- chalcopyrite MgSiP₂ in I4̄2d, tetragonal: DFT-PBEsol bulk modulus 76 GPa
- tetragonal Mn₆SiGeC₂ in I4̄2m, tetragonal: MACE-MPA-0 (machine-learned potential) bulk modulus 160 GPa
- monoclinic Ca₂CuF₈ in C2/m, monoclinic: DFT-PBEsol bulk modulus 68 GPa
- Ag2Zn8Ga in C2/m: PET-OMAD-S (machine-learned potential) bulk modulus 88 GPa